formula & space group & functional & result \\
\hline
Nb$_2$ZnMg$_2$Li$_4$S$_9$ & C2/m, No. 12 & DFT-r2SCAN & maximum magnetic moment on an individual atom 0.57 μB; saturation magnetization 0.00 T; lowest energy among non-FM spin configurations, referenced to FM -12.8 meV per magnetic atom \\
FeMn & Cmmm, No. 65 & DFT-r2SCAN & maximum magnetic moment on an individual atom 3.32 μB; saturation magnetization 0.00 T; Fermi-level spin polarization magnitude 0.00 %; lowest energy among non-FM spin configurations, referenced to FM -148.9 meV per magnetic atom \\
V4(BO4)(PO4) & F-43m & r²SCAN+U & maximum magnetic moment on an individual atom 2.04 μB; saturation magnetization 0.00 T; lowest energy among non-FM spin configurations, referenced to FM -487 meV per magnetic atom \\
Pd$_4$Ni$_4$H & C2/m, No. 12 & DFT-r2SCAN & maximum magnetic moment on an individual atom 1.08 μB; saturation magnetization 0.48 T; Fermi-level spin polarization magnitude 68 %; lowest energy among non-FM spin configurations, referenced to FM 10.7 meV per magnetic atom \\